DFT results

Q: What does PBEsol give for AsFSr₂ (R-3m) (remark: without LO-TO splitting)?
A: The highest zone-center phonon frequency is 188 cm⁻¹.

Q: What does PET-OMat-S (machine-learned potential) give for Al₅B₂InN₈ (P3m1) (remark: without LO-TO splitting)?
A: The highest zone-center phonon frequency is 1174 cm⁻¹.

Task: estimate the PET-OMat-S (machine-learned potential) result for B₂CuLa₂N₂Rh (P-4m2) (remark: without LO-TO splitting).
Answer: highest zone-center phonon frequency 1000 cm⁻¹

Task: estimate the MACE-MPA-0 (machine-learned potential) result for the calcium scandium oxide Ca₂Sc₂O₅ (C2/m) (remark: without LO-TO splitting).
Answer: highest zone-center phonon frequency 553 cm⁻¹